Computed values

crystal, system, theory, remark, "O 1s binding energy shift in the initial-state approximation, relative to the O mean in the pristine film [eV]", defect-induced initial-state shift in the O 1s binding energy of the same atom [eV]
amorphous phase of In-Ga-Zn-O with 1:4:1 cation stoichiometry, "O atom (bonded to 3 Ga; 3.34 Å from the defect) at interstitial H (charge +1; as a hydroxyl; nearest metals Ga at 2.3 Å, Ga at 2.4 Å, Ga at 2.7 Å, Ga at 3.0 Å and Ga at 3.0 Å)", DFT (r2SCAN), "not checked against measurements; a learned potential made the glass; without the cell's charged background, about 0.2 eV higher per unit of positive charge; with the core hole its sign may differ", 0.39, 0.30
amorphous phase of In-Ga-Zn-O with 4:1:1 cation stoichiometry, "O atom (bonded to 2 In and 2 Zn; 2.97 Å from the defect) at an O vacancy (charge 0; the missing O was bonded to 3 In and 2 Zn; nearest metals In at 1.5 Å, In at 2.3 Å, In at 2.4 Å, Zn at 2.4 Å and Zn at 2.5 Å)", DFT (r2SCAN), not checked against measurements; a learned potential made the glass; with the core hole its sign may differ, 0.50, 0.25
amorphous In-Zn oxide (In:Zn = 1:2), "O atom (bonded to 1 In and 2 Zn; 2.96 Å from the defect) at an O vacancy holding one H (charge +1; as H on metal; the missing O was bonded to 2 In and 2 Zn; nearest metals Zn at 1.9 Å, In at 2.3 Å, Zn at 2.6 Å, In at 2.7 Å and Zn at 3.1 Å)", DFT (r2SCAN), "not checked against measurements; a learned potential made the glass; without the cell's charged background, about 0.2 eV higher per unit of positive charge; with the core hole its sign may differ", 0.00, 0.01
amorphous phase of In-Ga-Zn-O with 3:2:1 cation stoichiometry, "O atom (neighbours Ga at 1.88 Å (which has 4 O), Ga at 1.95 Å (3 O), Zn at 2.01 Å (5 O), In at 2.32 Å (5 O); 2.52 Å from the defect) at an O vacancy (charge 0; the missing O was bonded to 2 In, 1 Ga and 1 Zn; nearest metals Zn at 1.5 Å, Ga at 1.7 Å, In at 2.2 Å, In at 2.7 Å and In at 3.2 Å)", DFT (r2SCAN), not checked against measurements; a learned potential made the glass; with the core hole its sign may differ, 0.31, 0.22
amorphous phase of In-Ga-Zn-O with 1:3:6 cation stoichiometry, "O atom (bonded to 2 Ga and 1 Zn; 2.89 Å from the defect) at an O vacancy holding one H (charge -1; as H on metal; the missing O was bonded to 2 Ga and 2 Zn; nearest metals Zn at 1.8 Å, Zn at 2.2 Å, Ga at 2.7 Å, Ga at 3.1 Å and Ga at 3.4 Å)", DFT (r2SCAN), "not checked against measurements; a learned potential made the glass; it may ionize in a larger cell; metals trap two of the electrons, and in HSE06 such forms are almost never as stable as charge +1; without the cell's charged background, about 0.2 eV higher per unit of positive charge; with the core hole its sign may differ", 0.12, -0.38
amorphous In-Ga-Zn oxide (In:Ga:Zn = 3:1:2), "O atom (bonded to 2 In and 2 Zn; 3.30 Å from the defect) at an O vacancy (charge 0; the missing O was bonded to 1 In and 2 Zn; nearest metals Zn at 1.7 Å, Zn at 1.8 Å, In at 1.8 Å, In at 3.2 Å and Ga at 3.5 Å)", DFT (r2SCAN), not checked against measurements; a learned potential made the glass; with the core hole its sign may differ, -0.03, 0.01
amorphous Ga2O3, "O atom (bonded to 3 Ga; 2.38 Å from the defect) at an O vacancy holding one H (charge -1; as H on metal; the missing O was bonded to 3 Ga; nearest metals Ga at 1.5 Å, Ga at 1.7 Å, Ga at 2.0 Å, Ga at 3.1 Å and Ga at 3.3 Å)", DFT (r2SCAN), "not checked against measurements; a learned potential made the glass; metals trap two of the electrons; without the cell's charged background, about 0.2 eV higher per unit of positive charge; with the core hole its sign may differ", -0.28, -0.30
amorphous In-Ga-Zn oxide (In:Ga:Zn = 2:1:2), "O atom (bonded to 2 In and 2 Zn; to 1 In and 2 Zn without the defect; 3.49 Å from the defect) at an O vacancy holding one H (charge +1; as H on metal; the missing O was bonded to 1 Ga and 3 Zn; nearest metals Zn at 2.0 Å, Zn at 2.2 Å, Ga at 2.3 Å, Zn at 2.7 Å and Zn at 3.3 Å)", DFT (r2SCAN), "not checked against measurements; a learned potential made the glass; without the cell's charged background, about 0.2 eV higher per unit of positive charge; with the core hole its sign may differ", -0.11, 0.37
amorphous In-Ga-Zn oxide (In:Ga:Zn = 2:1:3), "O atom (bonded to 2 In and 1 Ga; 2.26 Å from the defect) at an O vacancy (charge +2; the missing O was bonded to 1 In, 1 Ga and 2 Zn; nearest metals Zn at 2.1 Å, Zn at 2.3 Å, In at 2.4 Å, Ga at 2.4 Å and Zn at 3.3 Å)", DFT (r2SCAN), "not checked against measurements; a learned potential made the glass; without the cell's charged background, about 0.2 eV higher per unit of positive charge; with the core hole its sign may differ", 0.35, 0.89
amorphous Ga-Zn oxide (Ga:Zn = 2:1), "O atom (bonded to 2 Ga and 2 Zn; 2.78 Å from the defect) at interstitial H (charge -1; as H on metal; nearest metals Ga at 1.5 Å, Ga at 2.5 Å, Ga at 2.8 Å, Ga at 3.0 Å and Ga at 3.1 Å)", DFT (r2SCAN), "not checked against measurements; a learned potential made the glass; usually not the lowest form at this charge; without the cell's charged background, about 0.2 eV higher per unit of positive charge; with the core hole its sign may differ", 0.24, -0.04
amorphous phase of In-Ga-Zn-O with 2:3:1 cation stoichiometry, "O atom (bonded to 3 Ga; 2.67 Å from the defect) at an O vacancy holding one H (charge +1; as H on metal; the missing O was bonded to 1 In and 2 Ga; nearest metals Ga at 1.8 Å, In at 1.9 Å, Ga at 2.8 Å, Ga at 3.3 Å and Ga at 3.4 Å)", DFT (r2SCAN), "not checked against measurements; a learned potential made the glass; without the cell's charged background, about 0.2 eV higher per unit of positive charge; with the core hole its sign may differ", 0.49, 0.03
a-GaZnO (Ga:Zn = 1:2), "O atom (neighbours Ga at 1.87 Å (which has 4 O), Ga at 1.95 Å (4 O), Zn at 2.07 Å (4 O), Zn at 2.16 Å (4 O); 2.89 Å from the defect) at an O vacancy (charge +2; the missing O was bonded to 3 Zn; nearest metals Zn at 2.1 Å, Zn at 2.7 Å, Zn at 2.7 Å, Ga at 3.2 Å and Zn at 3.3 Å)", DFT (r2SCAN), "not checked against measurements; a learned potential made the glass; includes a lasting rearrangement of the glass; without the cell's charged background, about 0.2 eV higher per unit of positive charge; with the core hole its sign may differ", 0.69, 0.71
amorphous phase of In-Ga-Zn-O with 3:1:1 cation stoichiometry, "O atom (bonded to 2 In and 1 Ga; 3.57 Å from the defect) at interstitial H (charge +1; as a hydroxyl; nearest metals Zn at 2.2 Å, In at 2.4 Å, In at 2.6 Å, Ga at 2.6 Å and In at 2.9 Å)", DFT (r2SCAN), "not checked against measurements; a learned potential made the glass; without the cell's charged background, about 0.2 eV higher per unit of positive charge; with the core hole its sign may differ", -0.01, 0.12
a-InGaO (In:Ga = 1:2), "O atom (bonded to 1 In and 2 Ga; 2.86 Å from the defect) at an O vacancy holding one H (charge +1; as H on metal; the missing O was bonded to 3 Ga; nearest metals Ga at 1.7 Å, Ga at 1.9 Å, Ga at 2.2 Å, In at 3.2 Å and Ga at 3.7 Å)", DFT (r2SCAN), "not checked against measurements; a learned potential made the glass; includes a lasting rearrangement of the glass; without the cell's charged background, about 0.2 eV higher per unit of positive charge; with the core hole its sign may differ", 0.14, -0.03
a-GaZnO (Ga:Zn = 5:1), "O atom (bonded to 3 Ga; 3.37 Å from the defect) at an O vacancy (charge 0; the missing O was bonded to 3 Ga; nearest metals Ga at 1.4 Å, Ga at 1.6 Å, Ga at 2.6 Å, Ga at 3.3 Å and Ga at 3.3 Å)", DFT (r2SCAN), not checked against measurements; a learned potential made the glass; includes a lasting rearrangement of the glass; with the core hole its sign may differ, 0.60, -0.20
"a-InGaZnO4 (low density, 5.53 g/cc)", "O atom (bonded to 1 In, 1 Ga and 1 Zn; to 1 In, 1 Ga and 2 Zn without the defect; 2.23 Å from the defect) at an O vacancy with one H 3.2 Å away (charge -1; as H on metal; the missing O was bonded to 3 In and 1 Ga; the metals nearest to the vacant site are Zn at 1.4 Å, In at 1.8 Å, In at 2.3 Å, Ga at 3.0 Å and Ga at 3.5 Å)", DFT (r2SCAN), "not checked against measurements; a learned potential made the glass; metals trap two of the electrons, and in HSE06 such forms are almost never as stable as charge +1; includes a lasting rearrangement of the glass; without the cell's charged background, about 0.2 eV higher per unit of positive charge; with the core hole its sign may differ", 0.17, 0.30
a-In2O3, "O atom (bonded to 3 In; 2.44 Å from the defect) at an O vacancy (charge +2; the missing O was bonded to 3 In; nearest metals In at 2.1 Å, In at 2.2 Å, In at 2.4 Å, In at 2.8 Å and In at 3.3 Å)", DFT (r2SCAN), "not checked against measurements; a learned potential made the glass; without the cell's charged background, about 0.2 eV higher per unit of positive charge; with the core hole its sign may differ", -0.01, 0.48
amorphous In-Ga oxide (In:Ga = 1:5), "O atom (bonded to 1 In and 2 Ga; 3.66 Å from the defect) at interstitial H (charge +1; as a hydroxyl; nearest metals Ga at 2.3 Å, Ga at 2.5 Å, Ga at 2.6 Å, Ga at 3.0 Å and Ga at 3.2 Å)", DFT (r2SCAN), "not checked against measurements; a learned potential made the glass; without the cell's charged background, about 0.2 eV higher per unit of positive charge; with the core hole its sign may differ", -0.29, 0.04
a-GaZnO (Ga:Zn = 1:5), "O atom (of a hydroxyl; neighbours Ga at 1.86 Å (which has 4 O), Zn at 2.05 Å (4 O); H at 0.983 Å; 0.98 Å from the defect) at interstitial H (charge -1; as a hydroxyl; nearest metals Ga at 2.4 Å, Zn at 2.4 Å, Zn at 2.8 Å, Zn at 3.0 Å and Zn at 3.1 Å)", DFT (r2SCAN), "not checked against measurements; a learned potential made the glass; metals trap two of the electrons, and in HSE06 such forms are almost never as stable as charge +1; includes a lasting rearrangement of the glass; without the cell's charged background, about 0.2 eV higher per unit of positive charge; with the core hole its sign may differ", 0.64, 0.51
amorphous phase of In-Ga-Zn-O with 1:1:4 cation stoichiometry, "O atom (bonded to 4 Zn; 3.85 Å from the defect) at an O vacancy (charge 0; the missing O was bonded to 1 Ga and 2 Zn; nearest metals Ga at 1.5 Å, Zn at 1.7 Å, Zn at 2.2 Å, Zn at 3.1 Å and Zn at 3.2 Å)", DFT (r2SCAN), not checked against measurements; a learned potential made the glass; with the core hole its sign may differ, -0.26, 0.13
a-InZnO (In:Zn = 5:1), "O atom (bonded to 3 In and 1 Zn; 3.85 Å from the defect) at an O vacancy (charge +2; the missing O was bonded to 2 In and 1 Zn; nearest metals Zn at 2.3 Å, In at 2.3 Å, In at 2.5 Å, Zn at 3.0 Å and Zn at 3.1 Å)", DFT (r2SCAN), "not checked against measurements; a learned potential made the glass; without the cell's charged background, about 0.2 eV higher per unit of positive charge; with the core hole its sign may differ", 0.08, 0.03
amorphous phase of In-Ga-Zn-O with 4:2:3 cation stoichiometry, "O atom (bonded to 1 In and 2 Ga; to 3 In and 1 Ga without the defect; 2.78 Å from the defect) at an O vacancy with one H 2.8 Å away (charge -1; as H on metal; the missing O was bonded to 3 In; the metals nearest to the vacant site are In at 1.9 Å, In at 2.0 Å, In at 2.5 Å, In at 3.1 Å and In at 3.2 Å)", DFT (r2SCAN), "not checked against measurements; a learned potential made the glass; metals trap two of the electrons, and in HSE06 such forms are almost never as stable as charge +1; without the cell's charged background, about 0.2 eV higher per unit of positive charge; with the core hole its sign may differ", -0.79, -0.52
amorphous phase of In-Ga-Zn-O with 1:1:2 cation stoichiometry, "O atom (bonded to 1 In, 1 Ga and 2 Zn; 2.91 Å from the defect) at an O vacancy holding one H (charge -1; as H on metal; the missing O was bonded to 1 In, 1 Ga and 2 Zn; nearest metals In at 1.7 Å, Zn at 2.1 Å, Zn at 2.2 Å, Ga at 2.6 Å and Ga at 3.5 Å)", DFT (r2SCAN), "not checked against measurements; a learned potential made the glass; metals trap two of the electrons, and in HSE06 such forms are almost never as stable as charge +1; without the cell's charged background, about 0.2 eV higher per unit of positive charge; with the core hole its sign may differ", -0.26, -0.39
a-InGaO (In:Ga = 1:1), "O atom (bonded to 2 In and 1 Ga; 1.80 Å from the defect) at interstitial H (charge +1; as a hydroxyl; nearest metals In at 2.7 Å, In at 2.7 Å, In at 2.8 Å, Ga at 3.0 Å and Ga at 3.4 Å)", DFT (r2SCAN), "not checked against measurements; a learned potential made the glass; without the cell's charged background, about 0.2 eV higher per unit of positive charge; with the core hole its sign may differ", 0.29, 0.56
a-InZnO (In:Zn = 2:1), "O atom (bonded to 2 In and 2 Zn; to 1 In and 2 Zn without the defect; 2.88 Å from the defect) at interstitial H (charge -1; as H on metal; nearest metals Zn at 1.6 Å, Zn at 2.4 Å, In at 2.7 Å, In at 3.3 Å and In at 3.4 Å)", DFT (r2SCAN), "not checked against measurements; a learned potential made the glass; usually not the lowest form at this charge; without the cell's charged background, about 0.2 eV higher per unit of positive charge; with the core hole its sign may differ", -0.04, 0.32
amorphous phase of In-Ga-Zn-O with 5:1:3 cation stoichiometry, "O atom (bonded to 2 In and 1 Zn; 3.19 Å from the defect) at an O vacancy holding one H (charge +1; as H on metal; the missing O was bonded to 2 In and 2 Zn; nearest metals Zn at 1.8 Å, In at 2.2 Å, In at 2.2 Å, Zn at 2.9 Å and Zn at 3.5 Å)", DFT (r2SCAN), "not checked against measurements; a learned potential made the glass; without the cell's charged background, about 0.2 eV higher per unit of positive charge; with the core hole its sign may differ", -0.14, -0.03
a-InGaO (In:Ga = 2:1), "O atom (bonded to 3 In and 1 Ga; 3.99 Å from the defect) at interstitial H (charge -1; as a hydroxyl; nearest metals In at 2.8 Å, In at 2.9 Å, Ga at 2.9 Å, In at 3.0 Å and In at 3.1 Å)", DFT (r2SCAN), "not checked against measurements; a learned potential made the glass; metals trap two of the electrons, and in HSE06 such forms are almost never as stable as charge +1; includes a lasting rearrangement of the glass; without the cell's charged background, about 0.2 eV higher per unit of positive charge; with the core hole its sign may differ", 0.12, 0.09
a-InZnO (In:Zn = 1:5), "O atom (bonded to 2 In and 2 Zn; 2.98 Å from the defect) at interstitial H (charge +1; as a hydroxyl; nearest metals Zn at 2.4 Å, Zn at 2.4 Å, Zn at 2.5 Å, Zn at 2.6 Å and Zn at 2.7 Å)", DFT (r2SCAN), "not checked against measurements; a learned potential made the glass; includes a lasting rearrangement of the glass; without the cell's charged background, about 0.2 eV higher per unit of positive charge; with the core hole its sign may differ", 0.03, -0.17
a-InZnO (In:Zn = 1:1), "O atom (bonded to 1 In and 2 Zn; 1.90 Å from the defect) at interstitial H (charge +1; as a hydroxyl; nearest metals Zn at 2.3 Å, Zn at 2.3 Å, Zn at 2.6 Å, Zn at 2.9 Å and In at 3.0 Å)", DFT (r2SCAN), "not checked against measurements; a learned potential made the glass; without the cell's charged background, about 0.2 eV higher per unit of positive charge; with the core hole its sign may differ", 0.07, 0.22
amorphous phase of In-Ga-Zn-O with 1:2:1 cation stoichiometry, "O atom (bonded to 2 Ga and 1 Zn; 3.70 Å from the defect) at interstitial H (charge +1; as a hydroxyl; nearest metals In at 2.6 Å, Zn at 2.7 Å, In at 2.8 Å, Zn at 2.9 Å and In at 3.0 Å)", DFT (r2SCAN), "not checked against measurements; a learned potential made the glass; without the cell's charged background, about 0.2 eV higher per unit of positive charge; with the core hole its sign may differ", 0.26, 0.04
a-GaZnO (Ga:Zn = 1:1), "O atom (bonded to 1 Ga and 2 Zn; 3.36 Å from the defect) at interstitial H (charge +1; as a hydroxyl; nearest metals Ga at 2.4 Å, Zn at 2.6 Å, Ga at 3.2 Å, Zn at 3.4 Å and Zn at 3.6 Å)", DFT (r2SCAN), "not checked against measurements; a learned potential made the glass; includes a lasting rearrangement of the glass; without the cell's charged background, about 0.2 eV higher per unit of positive charge; with the core hole its sign may differ", -0.35, -0.07
amorphous phase of In-Ga-Zn-O with 10:1:1 cation stoichiometry, "O atom (bonded to 2 In and 1 Ga; 3.87 Å from the defect) at an O vacancy (charge +2; the missing O was bonded to 4 In; nearest metals In at 2.2 Å, In at 2.4 Å, In at 2.7 Å, In at 2.8 Å and In at 3.5 Å)", DFT (r2SCAN), "not checked against measurements; a learned potential made the glass; without the cell's charged background, about 0.2 eV higher per unit of positive charge; with the core hole its sign may differ", 0.23, 0.21